Simulation summary

## PmO₃H₃ [P6₃/m]
DFT (r2SCAN) results
electron effective mass mn* (density of states): 0.59 m_e
effective conduction band density of states (300 K): 1.1e+19 cm^-3
ΔE to next CB: 1.60 eV
effective mass of holes: 1.3 m_e
hole density-of-states effective mass: 1.5 m_e
NV (300 K): 4.5e+19 cm^-3

## RbSbClF3 [P-1], 121Sb Mössbauer spectrum
DFT (r2SCAN) results
δ(Sb) relative to InSb: -5.91 mm/s
quadrupole coupling eQV_zz at the Sb site: 13.96 mm/s
EFG Vzz (Sb): -31.8 ×10²¹ V/m²
ηQ(Sb): 0.25

## Nb14RuPd [Cmmm], 99Ru Mössbauer spectrum
DFT (r2SCAN) results
ruthenium isomer shift referenced to metallic ruthenium: 0.09 mm/s
quadrupole coupling eQV_zz at the Ru site: 0.89 mm/s
EFG Vzz (Ru): 11.6 ×10²¹ V/m²
ηQ(Ru): 0.36

## YLi₃I₆ [C2]
r2SCAN+rVV10 results
average Li Bader charge: 0.91 e
average Y Bader charge: 1.98 e
average I Bader charge: -0.79 e

## AuOF [R-3]
DFT (r2SCAN) results
EFG Vzz (O): -11.3 ×10²¹ V/m²
ηQ(O): 0.31
absolute value of the nuclear quadrupole coupling constant of oxygen: 7.02 MHz
highest-frequency O NQR line: 2.07 MHz
EFG Vzz (F): 23.8 ×10²¹ V/m²
ηQ(F): 0.04

## C₂₁H₃₀AgF₆Sb [R3]
r2SCAN with spin–orbit coupling results
spin splitting ΔEVB: 8 meV
spin splitting ΔCB: 0.00 meV

## InPtTh [P6̄2m]
DFT (r2SCAN) results
number of electrons in occupied 6d states per Th atom: 2.7
Th 6d-band center vs. EF (occupied states): -2.82 eV
number of electrons in occupied 5f states per Th atom: 0.5
Th 5f-band center vs. EF (occupied states): -2.03 eV
number of electrons in occupied 5d states per Pt atom: 8.8
Pt 5d-band center vs. EF (occupied states): -3.84 eV

## Cu₂CaKCl₆ [P1̄]
r2SCAN+U+rVV10 results
volume: 27 Å^3/atom

## KAl2VO6 [C2/c]
r2SCAN shifted to the HSE06 gap results
direct absorption onset at α = 1 μm⁻¹: 4.68 eV
calculated optical absorption onset relative to Eg: 0.07 eV
direct absorption onset at α = 10 μm⁻¹: 5.14 eV
α at 589 nm (direct transitions only): 0.00 per μm
theoretical maximum power conversion efficiency of a 0.5 μm thick solar cell from direct absorption: 0.0 %

## Y₂LaCaAs₄ [P2/m]
r2SCAN+rVV10 results
unscreened Drude plasma energy: 2.79 eV
minimum unscreened plasma energy over polarizations: 2.55 eV
lowest bulk plasmon energy: 15.58 eV
solar absorptance of an opaque sample: 64 %
T_lum (film thickness 10 nm): 54 %
width of the energy range where the principal components of Re ε differ in sign: 0.00 eV

## AuPbTl₂Br₆ [P1̄]
hybrid DFT (HSE06) results
calculated minimum direct band gap: 0.97 eV
calculated band gap including spin-orbit coupling: 0.77 eV

## TlV5Se8 [Cm]
DFT (r2SCAN) results
bulk modulus K: 56 GPa

## PdPtAuSn [I-4m2]
DFT (r2SCAN) results
reflectance (λ = 450 nm): 49 %
reflectance (λ = 550 nm): 49 %
reflectance (λ = 633 nm): 49 %
reflectance (λ = 650 nm): 50 %

## Cd₃AsI₂Br [Pm]
r2SCAN+rVV10 shifted to the HSE06 gap results
refractive index n (λ → ∞): 2.28
high-frequency dielectric constant: 5.21
RI at 589 nm: 2.55
birefringence in the long-wavelength limit: 0.068
589 nm birefringence: 0.160
direct absorption onset at α = 1 μm⁻¹: 1.97 eV

## PdMnY₂O₆ [P2₁/c]
r2SCAN+U results
mh* (∥ c): 0.63 m_e
mh* along b: 1.1 m_e
hole effective mass perpendicular to the bc plane: 1.5 m_e

## C₁₆H₁₆Cl₂N₂O₃ [P1̄]
r2SCAN+rVV10 results
VB1–VB2 splitting: 0.03 eV